Calculated properties

rev-vdW-DF2 gives an antimony substitutional on tellurium (Sb_Te) (site 4 of 7) in W4SeTe7 (space group Cm) (14.3% Sb) a calculated energy gap between occupied and unoccupied states of 0.000 eV. DFT (LDA) gives a silicon substitutional on indium (Si_In) (site 4 of 8) in In8Te3Se3S2 (space group P3m1) (12.5% Si) a calculated energy gap between occupied and unoccupied states of 0.000 eV. DFT (LDA) gives a vanadium substitutional on zirconium in ZrSnS4 (space group P-3m1) (1 in 4) a calculated energy gap between occupied and unoccupied states of 0.000 eV. DFT-PBE gives a neutral missing hafnium atom (v_Hf) (next to 6 Se) in Hf2Se3Te (space group P21/m) (24-atom cell) a calculated energy gap between occupied and unoccupied states of 0.000 eV. PBE+D3 gives a lead substitutional on bismuth (Pb_Bi) (site 3 of 3) in nevskite (BiSe) (16.7% Pb) a calculated energy gap between occupied and unoccupied states of 0.000 eV. DFT-PBE predicts that CdHgSe2 (space group P-4m2) (under +0.5% of biaxial strain in the (001) plane) has a calculated energy gap between occupied and unoccupied states of 0.016 eV. rev-vdW-DF2 gives a chromium substitutional on tungsten (Cr_W) in MoWSe4 (space group P-3m1) (25% Cr) (remark: doubtful) a calculated energy gap between occupied and unoccupied states of 0.185 eV. vdW-DF-cx predicts that a neutral missing tungsten atom (v_W) (site 1 of 4) in W4Se7Te (space group Cm) (24-atom cell) has a calculated energy gap between occupied and unoccupied states of 0.000 eV. PBE+D3 gives Sb substituting for Se in GeSSe (space group P3m1) (1 in 9) a calculated energy gap between occupied and unoccupied states of 0.000 eV. optB88-vdW gives MoSTe (space group P-3m1) (under -0.8% of biaxial strain in the (0001) plane (on the ordered crystal's own axes)) a calculated energy gap between occupied and unoccupied states of 0.173 eV. DFT (LDA) predicts that a neutral missing tellurium atom (v_Te) (next to 6 Sb) in BiSbTe3 (space group C2/m) (30-atom cell) has a calculated energy gap between occupied and unoccupied states of 0.041 eV. rSCAN predicts that P substituting for Ge (next to 3 Ge and 1 Si) in Ge3Si (space group P2/m) (1 in 24) has a calculated energy gap between occupied and unoccupied states of 0.000 eV. DFT-PBEsol gives a neutral germanium self-interstitial (Ge_i) in SiGe (space group Pmna) (under -3% of biaxial strain in the (001) plane, 32-atom cell) a calculated energy gap between occupied and unoccupied states of 0.000 eV. DFT-HSE06 gives neutral hydrogen at an interstitial site (H_i) in zinc-blende InP (space group F-43m) (32-atom cell) a calculated energy gap between occupied and unoccupied states of 0.000 eV. PBE0@PBE gives a neutral missing niobium atom (v_Nb) in orthorhombic perovskite RbNbO3 (30-atom cell) a calculated energy gap between occupied and unoccupied states of 3.754 eV, a M_tot per cell of 1 μ_B and a largest on-site spin moment of 0.246 μ_B. WC predicts that SnSi7 (space group Amm2) has a calculated energy gap between occupied and unoccupied states of 0.108 eV. DFT-PBEsol predicts that InGaPAs (space group P3m1) has a calculated energy gap between occupied and unoccupied states of 0.062 eV. PW91 predicts that InAlPSb (space group P3m1) has a calculated energy gap between occupied and unoccupied states of 0.072 eV. DFT-PBEsol predicts that neutral arsenic on the antimony site (As_Sb) in In2AsSb (space group P3m1) (36-atom cell) has a calculated energy gap between occupied and unoccupied states of 0.000 eV. PBEsol0 gives a titanium substitutional on bismuth (Ti_Bi) (next to 1 Se and 5 Te) in Bi3SbSeTe5 (space group P1) (1 in 9) a calculated energy gap between occupied and unoccupied states of 1.331 eV, a M_tot per cell of 1 μ_B and a largest on-site spin moment of 0.837 μ_B. PBE+D3(BJ) predicts that a selenium substitutional on arsenic (Se_As) (next to 3 Ga and 1 In) in In3Ga2As2Sb3 (space group Cm) (1 in 6) has a calculated energy gap between occupied and unoccupied states of 0.000 eV. DFT-r2SCAN gives a silicon substitutional on gallium (Si_Ga) (site 2 of 3) in Ga3Al3As5Sb (space group P3m1) (11.1% Si) a calculated energy gap between occupied and unoccupied states of 0.000 eV. DFT-HSE06 predicts that a neutral Se-on-Mo antisite in a sheet of MoSe2 (36-atom cell) has a calculated energy gap between occupied and unoccupied states of 0.695 eV. DFT-r2SCAN gives a zinc substitutional on aluminum (Zn_Al) (site 1 of 3) in Ga2Al3P5 (space group Cm) (11.1% Zn) a calculated energy gap between occupied and unoccupied states of 0.000 eV.